{"formula": "Mn23C6", "sg": "Fm-3m", "xc": "GAM", "remark": "doubtful", "density of states within about 0.4 eV of the Fermi level [states/eV per atom]": 0.912, "spin polarisation near the Fermi level [%]": 5.07, "largest spin moment on one atom [μB]": 2.995}
{"formula": "Ba2Au3P3", "sg": "Immm", "xc": "HSE", "density of states within about 0.4 eV of the Fermi level [states/eV per atom]": 0.247}
{"formula": "ZrSn3S7Te", "sg": "P3m1", "xc": "rev-vdW-DF2", "density of states within about 0.4 eV of the Fermi level [states/eV per atom]": 0.225}
{"formula": "KV2S2O", "sg": "P4/mmm", "xc": "HSE", "density of states within about 0.4 eV of the Fermi level [states/eV per atom]": 0.146, "largest spin moment on one atom [μB]": 1.829}
{"formula": "HfCo2Sn", "sg": "Pm-3m", "xc": "r²SCAN", "remark": "doubtful", "density of states within about 0.4 eV of the Fermi level [states/eV per atom]": 0.219}
{"formula": "In3NAs2", "sg": "P3m1", "case": "at 3 GPa", "xc": "LDA", "density of states within about 0.4 eV of the Fermi level [states/eV per atom]": 0.121}
{"formula": "Nb3WTi2C6", "sg": "C2/m", "xc": "r²SCAN", "density of states within about 0.4 eV of the Fermi level [states/eV per atom]": 0.334}
{"formula": "VMoSi", "sg": "Pnma", "xc": "HLE17", "density of states within about 0.4 eV of the Fermi level [states/eV per atom]": 0.885}
{"formula": "ordered In2Se0.5S0.5", "sg": "R-3m", "case": "at 1 GPa", "xc": "AM05", "density of states within about 0.4 eV of the Fermi level [states/eV per atom]": 0.344}
{"formula": "ReNiSn", "sg": "P4/nmm", "xc": "GGA-PBEsol", "remark": "doubtful", "density of states within about 0.4 eV of the Fermi level [states/eV per atom]": 0.757, "energy relative to the F-43m order [meV/atom]": -94.16}
{"formula": "Fe7Co2Al3", "sg": "Cm", "xc": "HSE", "density of states within about 0.4 eV of the Fermi level [states/eV per atom]": 0.319, "spin polarisation near the Fermi level [%]": -28.50, "largest spin moment on one atom [μB]": 2.968}
{"formula": "Ti2WSi3C6", "sg": "P3m1", "case": "on the lattice of Hf2WSi3C6", "xc": "TASK", "density of states within about 0.4 eV of the Fermi level [states/eV per atom]": 0.193}
{"formula": "NiVO4", "sg": "P2/c", "xc": "r2SCAN-L", "density of states within about 0.4 eV of the Fermi level [states/eV per atom]": 0.330, "spin polarisation near the Fermi level [%]": 74.79, "largest spin moment on one atom [μB]": 0.807}
{"formula": "L12 YPd3", "xc": "HSE", "density of states within about 0.4 eV of the Fermi level [states/eV per atom]": 0.258}
{"formula": "Au3In3S3Te2Se", "sg": "Cm", "xc": "r²SCAN", "remark": "doubtful: this method may have relaxed the cell to another structure than the given one", "density of states within about 0.4 eV of the Fermi level [states/eV per atom]": 0.230}
{"formula": "HfZrCu2Ga2", "sg": "P-6m2", "case": "+1% uniaxial strain along [0001], other dimensions held", "xc": "HSE", "density of states within about 0.4 eV of the Fermi level [states/eV per atom]": 0.512, "energy relative to the unstrained cell [meV/atom]": 0.604, "uniaxial stress, positive in tension [GPa]": 1.594}
{"formula": "Cu6MgGe", "sg": "Cmmm", "case": "Cmmm order", "xc": "MS-B86bl", "density of states within about 0.4 eV of the Fermi level [states/eV per atom]": 0.256}
{"formula": "Zr5NbC5", "sg": "C2/m", "case": "+0.75% uniaxial strain along [001]", "xc": "HSEsol", "density of states within about 0.4 eV of the Fermi level [states/eV per atom]": 0.254, "energy relative to the unstrained cell [meV/atom]": 0.884, "uniaxial stress, positive in tension [GPa]": 2.882}
{"formula": "Fe5Co2Ni", "sg": "P4_2/mmc", "xc": "GGA-PBEsol", "density of states within about 0.4 eV of the Fermi level [states/eV per atom]": 0.904, "spin polarisation near the Fermi level [%]": -52.97, "largest spin moment on one atom [μB]": 2.655, "energy relative to the I4/mmm order [meV/atom]": -1.801}
{"formula": "Mo3VS8", "sg": "P-6m2", "case": "at 3 GPa", "xc": "LDA", "density of states within about 0.4 eV of the Fermi level [states/eV per atom]": 0.226, "largest spin moment on one atom [μB]": 0.000}
{"formula": "Fe3SiTe2", "sg": "P6_3/mmc", "xc": "HSE", "density of states within about 0.4 eV of the Fermi level [states/eV per atom]": 0.278, "spin polarisation near the Fermi level [%]": -6.46, "largest spin moment on one atom [μB]": 3.152}
{"formula": "In4Sn4Bi3Sb", "sg": "P-43m", "case": "at 0.5 GPa", "xc": "r²SCAN", "remark": "doubtful", "density of states within about 0.4 eV of the Fermi level [states/eV per atom]": 0.313}
{"formula": "TiW2Mo4Al", "sg": "R3m", "case": "+2% uniaxial strain along [0001]", "xc": "MS-PBEl", "density of states within about 0.4 eV of the Fermi level [states/eV per atom]": 0.838}
{"formula": "HfVSn2S8", "sg": "P3m1", "case": "+1% biaxial strain in the (0001) plane, other dimensions held", "xc": "r2SCAN+D3(BJ)", "density of states within about 0.4 eV of the Fermi level [states/eV per atom]": 0.231, "spin polarisation near the Fermi level [%]": 87.40, "largest spin moment on one atom [μB]": 1.378, "energy relative to the unstrained cell [meV/atom]": 1.755, "mean in-plane stress, positive in tension [GPa]": 1.416}
{"formula": "Pt4S3Se3Te2", "sg": "Cm", "case": "+1.8% shear strain between [100] and [010]", "xc": "LDA", "density of states within about 0.4 eV of the Fermi level [states/eV per atom]": 0.331}
{"formula": "V4Ru4Zn3Cu", "sg": "I4mm", "xc": "r2SCAN-L", "density of states within about 0.4 eV of the Fermi level [states/eV per atom]": 0.643}
{"formula": "HfWO4", "sg": "P-42_1m", "xc": "GGA-PBEsol", "density of states within about 0.4 eV of the Fermi level [states/eV per atom]": 0.381}
{"formula": "ScB12", "sg": "Fm-3m", "case": "at 1.5 GPa", "xc": "WC", "density of states within about 0.4 eV of the Fermi level [states/eV per atom]": 0.080}
{"formula": "Ir8Li3HgGe4", "sg": "I4/mmm", "xc": "r²SCAN", "remark": "doubtful", "density of states within about 0.4 eV of the Fermi level [states/eV per atom]": 0.228}
{"formula": "BaLuP2O8", "sg": "P-3m1", "case": "+2% biaxial strain in the (0001) plane, other dimensions held", "xc": "BEEF-vdW", "density of states within about 0.4 eV of the Fermi level [states/eV per atom]": 0.857, "energy relative to the unstrained cell [meV/atom]": 5.982, "mean in-plane stress, positive in tension [GPa]": 3.109}
{"formula": "ZrMoSi4C6", "sg": "Pmm2", "xc": "LDA", "density of states within about 0.4 eV of the Fermi level [states/eV per atom]": 0.193}
{"formula": "CaCu2O3", "sg": "Pmmn", "case": "-1% biaxial strain in the (001) plane", "xc": "LDA", "density of states within about 0.4 eV of the Fermi level [states/eV per atom]": 0.275}